First-principles data

θ-TaN(0001), with a full layer of NH in the places of the next N, HfCl4 adsorbed, simulation cell cross-section 0.89 nm²; rev-vdW-DF2//r2SCAN+rVV10 (remark: not checked against measurements; its electronic state is in doubt); molecular ΔE_ads (negative for binding): -1.15 eV
gaseous NiI, name: nickel monoiodide; binary-encounter-Bethe (BEB) theory on Hartree-Fock orbitals with an ωB97M-V threshold (remark: not checked against measurements; its ionization threshold is unsure; Hartree-Fock's electronic state may differ from DFT's); σ_ion (total, electron impact, 70 eV): 8.49 Å²; σ_ion (total, electron impact, 100 eV): 7.87 Å²; σ_ion (total, electron impact, 200 eV): 6.02 Å²; σ_ion (total, electron impact, 500 eV): 3.59 Å²; σ_ion (total, electron impact, 1000 eV): 2.23 Å²
wurtzite zinc monoxide, nitrogen–vacancy complex (N_O–V_O), in the q = +1 charge state; DFT (r2SCAN); net Bader charge of one zinc atom located 1.4 Å from the centre of the defect: 1.08 e; net Bader charge of one zinc atom located 2.1 Å from the centre of the defect: 1.22 e; ⟨q_Bader⟩ over 2 Zn atoms at 2.9 Å from the defect centre: 1.19 e; ⟨q_Bader⟩ over 2 Zn atoms at 3.1 Å from the defect centre: 1.21 e; ⟨q_Bader⟩ over 2 O atoms at 3.6 Å from the defect centre: -1.26 e; net Bader charge of one zinc atom located 3.9 Å from the centre of the defect: 1.21 e
amorphous Ta2O5 surface with an OH density of 4.7 nm⁻², H2O adsorbed on a full inhibitor layer of trimethoxy(propyl)silane (bound by Si(nPr)(OMe)3 + H* → SiC5H13O2* + CH4O; 1.6 per nm²), simulation cell cross-section 1.27 nm²; transition-state theory on ωB97M-V//r2SCAN+rVV10 (remark: r2SCAN+rVV10 missed its lab check on layers' densities and losses; one patch of a glass that a learned potential made; the slab has a lower form); Arrhenius activation energy for molecular desorption (250 °C): 0.39 eV; common logarithm of k_des in s⁻¹ for the molecularly adsorbed species leaving intact at 150 °C: 10.8; common logarithm of k_des in s⁻¹ for the molecularly adsorbed species leaving intact at 250 °C: 11.7; common logarithm of k_des in s⁻¹ for the molecularly adsorbed species leaving intact at 350 °C: 12.3; common logarithm of k_des in s⁻¹ for the molecularly adsorbed species leaving intact at 450 °C: 12.7
amorphous mixed oxide of indium, gallium and zinc in the atomic proportions 4:2:3, O atom (bonded to 2 In and 2 Zn at 2.00 to 2.21 Å), quenched, defect-free, sample ID 1; LAK on r2SCAN geometries (remark: such values missed their lab check; a learned potential made the glass); oxygen-17 quadrupolar coupling C_Q: 2.62 MHz
a-SiOCN containing 11 at.% H (Si40O40N18C10H14 cell), one CO molecule; PBE0-D3(BJ) on r2SCAN+rVV10 geometries (remark: not checked against measurements; the glass is a bond-switching model; for the intact gas, which may also react with the glass; in some cells the barrier is only a lower bound for its path); median permeation barrier over 5 cells (highest point on the lowest-barrier path through the glass, relative to the free gas): 0.68 eV; median E_a for diffusion (highest transition state on the easiest route through the glass vs. the most stable site, n = 5 cells): 1.05 eV
zinc-blende indium monophosphide [F-43m, No. 216], hydrogen–hydrogen complex (H_i–H_i), charge 0, atom: P with 4 In at 2.55 to 2.58 Å, 3.0 Å from the defect; r2SCAN ΔSCF (remark: such values missed their lab check, which had only other elements; one k-point can split like atoms by about 0.3 eV); E_B(P 2p) − E_B(P 2p, perfect crystal): -0.05 eV; P 2p BE shift due to initial-state effects, relative to the perfect lattice: -0.04 eV; screening contribution to the P 2p binding-energy shift with respect to the pristine crystal: -0.01 eV
amorphous In-Zn mixed oxide with a molar In-to-Zn ratio of 1:1, O atom (bonded to 1 In and 3 Zn; 3.46 Å from the defect) at interstitial H (charge -1; as a hydroxyl; nearest metals In at 2.3 Å, In at 2.7 Å, Zn at 2.8 Å, In at 2.8 Å and Zn at 3.0 Å); DFT (r2SCAN) (remark: such values missed their lab check; a learned potential made the glass; it may ionize in a larger cell; metals trap two of the electrons, and in HSE06 such forms are almost never as stable as charge +1; includes a lasting rearrangement of the glass; the sign means little, as η is near 1); oxygen-17 quadrupolar coupling C_Q: -1.35 MHz; asymmetry parameter of the nuclear quadrupole interaction: 0.95
unimolecular decomposition Sr(O2CH)2⁻ → O2CH + Sr(O2CH)⁻ in vacuum; ωB97M-V//ωB97X-D3(BJ) (remark: not checked against measurements); dissociation energy at 0 K: 5.20 eV
aqueous reaction of water with the GaP model cluster Ga(OH)2(H2O)-PH2 that breaks the Ga–P bond, no further explicit waters, etchant at 1 mol/L, hydrolysis; LC-ωPBE-D3(BJ)/SMD//B3LYP-D4 (remark: this method missed its lab check; includes the metal's uptake of water; the metal may hold too few waters); Gibbs free energy of the reactant complex relative to the separated reactants at 25 °C: 6.2 kJ mol⁻¹; Gibbs energy of the first transition state relative to the separated reactants (2 H transfers, 25 °C): 74.0 kJ/mol; Gibbs free energy of the intermediate (bond intact, no new ligand other than water on the metal) relative to the separated reactants at 25 °C: 5.8 kJ mol⁻¹; free energy of the product complex with respect to the isolated reactants at 25 °C: 5.0 kJ mol⁻¹
reaction Co(CO)* → Co* + CO* on Co/Si-terminated CoSi(100) precovered with 13.7 Si per nm², cell cross-section 1.17 nm^2; rev-vdW-DF2 (remark: this method missed its lab check on clean surfaces' barriers; an adsorbed state may be short-lived; the barrier may be too high, as the path starts above the reactants' lowest state; the saddle has no imaginary mode on a rigid slab); reverse E_a relative to isolated adsorbed products: 0.31 eV
Ni [Fm-3m], Ga on Ni's site; RPBE (remark: this method missed its lab check); isotropic elastic dipole (positive for lattice expansion): 2.7 eV
gaseous SiH3(dmae), name: (2-dimethylaminoethoxy)silane; ωB97M-V//ωB97X-D3(BJ) (remark: not checked against measurements); vertical ionization potential: 8.76 eV; adiabatic IE with rearrangement upon ionization: 7.62 eV
(010) surface of NiSi (indexed in Pnma with b as the shortest axis), initially clean, following adsorption of 0.9 iodine atoms per nm², 1.13 nm^2 surface supercell; r2SCAN+rVV10 (remark: the starting surface has a lower form); mean net atomic charge (Bader) of added I with 1 Si neighbors: -0.53 e; r(I-Si), average bond length for added I atoms bonded to 1 Si: 2.508 Å
amorphous InGaZnO4, O atom (neighbours Ga at 1.87 Å (which has 4 O), In at 2.09 Å (6 O), In at 2.13 Å (5 O), Zn at 2.31 Å (5 O)), defect-free melt-quenched model 7, after rearrangement to a lower-energy configuration, 1 eV broadening, energies calibrated against the measured peak of ZnO; LAK with a full core hole on r2SCAN geometries (remark: not checked against measurements; a learned potential made the glass); X-ray absorption cross-section σ at O K-edge peak 1 of 2: 1.26 Mb; O K-edge XAS intensity at the top of peak 2 of 2 (as a cross section): 0.75 Mb
amorphous Si3N4 with 4.3 NH2 and 4.3 NH per nm², C atom (bonded to 3 H and In; one of 3 alike) of intact adsorbed InMe3, coverage 0.86 per nm²; r2SCAN ΔSCF on r2SCAN+rVV10 geometries (remark: not checked against measurements; one small patch, and a learned potential made the glass; the surface is metastable, as it has a lower form; at best metastable, as a reacted form is lower); C 1s BE shift relative to C coordinated to 3 H and one In in trimethylindium (TMI) vapor: -2.00 eV; initial-state part of the C 1s shift (relative to C bonded to 3 H and In in gaseous InMe3): -0.88 eV; final-state (screening) part of the C 1s shift (relative to C bonded to 3 H and In in gaseous InMe3): -1.12 eV
CH4 adsorbed on the Si-terminated TiSi(210) surface (b < c < a); r2SCAN+rVV10//rev-vdW-DF2 (remark: the same calculation in rev-vdW-DF2 missed its lab check on binding energies); G_ads (harmonic), 10 Pa, 200 °C: 0.68 eV; G_ads (harmonic), 10 Pa, 300 °C: 0.87 eV; G_ads (harmonic), 10 Pa, 400 °C: 1.05 eV
Si(001)-2x1:H, reaction Ge2H6(g) + H* → GeH3* + GeH4(g) (exchange with a surface group; the molecule's Ge atom gives one of its own H atoms to the leaving group, and takes the surface's) at a surface Si atom, periodic surface cell, 2.36 nm²; rev-vdW-DF2//r2SCAN+rVV10 (remark: not checked against measurements; a lower path may exist); barrier height referenced to the adsorbed state: 1.66 eV; ΔE‡ measured from the infinitely separated reactants: 1.32 eV; activation energy of the reverse reaction starting from the adsorbed products: 1.63 eV; E_a,overall incl. desorption (largest energy increase from any state to a later one): 1.66 eV
gaseous Sn, name: tin atom; ωB97M-V//ωB97X-D3(BJ) (remark: not checked against measurements; an atom's spin-orbit lowering may be too small); adiabatic ionisation potential (AIP): 7.04 eV
cubic boron monophosphide, vacant P lattice site, defect charge +1, carrier-phonon scattering not included; r2SCAN + T-matrix and Boltzmann transport (remark: this method missed its lab check on dopants that give free carriers; a lower structure may have been missed; this charge state may not be the stable one); concentration of defects at which the phonon thermal conductivity at room temperature falls by 10%: 2.5e+18 cm^-3; concentration of defects at which the phonon thermal conductivity at room temperature falls by 50%: 3.3e+19 cm^-3
gas-phase dissociation SnMe(OH)2 → SnMe(OH) + OH; B2GP-PLYP-D3(BJ)//ωB97X-D3(BJ) (remark: not checked against measurements); bond dissociation energy (BDE) at 0 K: 2.37 eV
copper dialuminide (CuAl2) [I4/mcm, No. 140], unsupported nanowire of diameter 0.65 nm with its axis along [001], made, longitudinal transport at 300 K, one 11-atom Al7Cu4 unit per period; DFT (r2SCAN) (remark: not checked against measurements; partly reconstructed from the ideal cut); ballistic conductance for a Fermi level shift of -0.2 eV: 2.96 G₀; ballistic conductance for a Fermi level shift of -0.1 eV: 2.98 G₀; ballistic conductance for a Fermi level shift of +0.1 eV: 2.00 G₀; ballistic conductance for a Fermi level shift of +0.2 eV: 0.948 G₀
clean m-HfO2(-111), C atom (bonded to 2 H, C and Al, and to Hf of the surface) of intact adsorbed AlEt3, areal coverage of 0.76 per square nanometer; HSE06 ΔSCF on r2SCAN+rVV10 geometries (remark: its lab check passed, but had no case like this); C 1s XPS binding energy referred to the vacuum level of the surface before adsorption and calibrated to a single measured peak: 288.79 eV
bare W(110), reaction Hf(MeCp)2Me(OMe) → Hf(MeCp)2(OMe)* + Me* (Hf(MeCp)2Me(OMe) = methoxo(methyl)bis(methylcyclopentadienyl)hafnium) at a full inhibitor layer of acetylacetone (enol) (bound by Hacac → C5H7O2* + ½ H2; 2.7 per nm²), 1.48 nm² cell; rev-vdW-DF2//r2SCAN+rVV10 (remark: not checked against measurements; the inhibitors move aside, over an unknown barrier); final-state energy with products adsorbed, relative to reactants at infinite separation: 1.02 eV
bare Si(001)-2×1 surface, neutral Pb atom on Si's site, periodic surface cell, 2.36 nm²; r2SCAN+rVV10; mean Pb–host bond length ⟨d⟩ at a site in the outermost atomic layer: 2.77 Å; ⟨d(Pb–host)⟩ for Pb in atomic layer 2: 2.69 Å; mean length of the Pb atom's bonds to the host (in the third atomic layer (between the dimer rows)): 2.62 Å; mean length of the Pb atom's bonds to the host (in the third atomic layer (under a dimer row)): 2.81 Å; mean length of the Pb atom's bonds to the host (in the fourth atomic layer (between the dimer rows)): 2.61 Å; mean length of the Pb atom's bonds to the host (in the fourth atomic layer (under a dimer row)): 2.59 Å
O-site N dopant in amorphous InGaZnO (In/Ga/Zn = 1/3/2), O site, original bond lengths Ga–O 1.84 Å, Zn–O 1.98 Å, Ga–O 2.01 Å, Zn–O 2.16 Å; DFT (r2SCAN) (remark: a learned potential made the glass; not checked against measurements, and a related check on crystals missed; a single hole may be bound too weakly; one site in one model); U_eff: -0.44 eV
a-SiO2 (4.1 OH/nm²), band of the symmetric Si-C stretch of CH3 bonded to Si (mixed with the motion of the slab's own bonds; one mode per cell) at the reacting site after the step O-H* + SiMe3(OEt) → O-SiMe3* + EtOH, supercell cross-section 1.5 nm²; r2SCAN+rVV10 (remark: not checked against measurements; one small patch, and a learned potential made the glass; the product may have lower forms; less sure, as it couples to atoms that were held); infrared intensity I_⊥ (per cell, field perpendicular to the surface plane): 7.6 km/mol
CHNH2 adsorbed on Si-terminated Mo3Si(110); RPBE//rev-vdW-DF2 (remark: the same calculation in rev-vdW-DF2 missed its lab check); E_f [CH4(g)/NH3(g)/H2(g) reference]: 1.64 eV
gaseous SiMe3(NHMe), name: trimethyl(methylamino)silane; binary-encounter-Bethe (BEB) theory on Hartree-Fock orbitals with an ωB97M-V threshold (remark: not checked against measurements); Maxwell-averaged electron ionisation rate coefficient ⟨σv⟩ at T_e = 2 eV: 4.1e-16 m³/s; Maxwell-averaged electron ionisation rate coefficient ⟨σv⟩ at T_e = 3 eV: 3.2e-15 m³/s; Maxwell-averaged electron ionisation rate coefficient ⟨σv⟩ at T_e = 5 eV: 2.1e-14 m³/s; Maxwell-averaged electron ionisation rate coefficient ⟨σv⟩ at T_e = 10 eV: 1.1e-13 m³/s
dissociation of [Mg(H2PO4)(H2O)5]⁺ into [Mg(HPO4)(H2O)5] and H⁺ in aqueous solution, ligand, in any protonation state: phosphate; PBE0-D3(BJ)/SMD//B3LYP-D4 with no outer waters and a literature proton hydration energy (remark: the same calculation in ωB97M-V/SMD missed its lab check; the method's mean absolute error on like measurements is 4.1 log units); negative base-10 logarithm of the acid dissociation constant at 25 °C: 6.5
wurtzite gallium mononitride, gold replacing gallium (Au_Ga), defect density 1e20 cm-3, +1 charge state, 3 unpaired spins, electron-phonon scattering not included; PBEsol (partly with r2SCAN force constants) + T-matrix and Boltzmann transport (remark: the same calculation in r2SCAN missed its lab check on dopants that give free carriers; the defect's scattering is probably a little low; leaves out scattering by the defect's spin or reorientation; from a small supercell, whose images affect the defect strongly); mean inverse phonon lifetime at 1 THz from defect-induced force-constant changes alone: 0.061 ns⁻¹; mean inverse phonon lifetime at 1.5 THz from defect-induced force-constant changes alone: 0.38 ns⁻¹; mean inverse phonon lifetime at 2 THz from defect-induced force-constant changes alone: 1.7 ns⁻¹; mean inverse phonon lifetime at 3 THz from defect-induced force-constant changes alone: 72 ns⁻¹; mean inverse phonon lifetime at 4 THz from defect-induced force-constant changes alone: 60 ns⁻¹; mean inverse phonon lifetime at 6 THz from defect-induced force-constant changes alone: 47 ns⁻¹
gas-phase reaction Y(tBu)Cl2 → YCl2 + tBu; a collision-limit estimate on r2SCAN-D4//PBE0-D3(BJ) (remark: not checked against measurements); log10 of an upper bound on the high-pressure rate constant in s⁻¹ at 200 °C: -5.5; log10 of an upper bound on the high-pressure rate constant in s⁻¹ at 300 °C: -1.2; log10 of an upper bound on the high-pressure rate constant in s⁻¹ at 400 °C: 1.8